First-principles data

crystal & space group & case & functional & density [g/cm3] & cohesive energy [eV atom⁻¹] & DOS at the Fermi level [per eV per atom] \\
\hline
Sc32N31 & Pm-3m & no spin & r²SCAN & 4.27 & 6.56 & 0.06 \\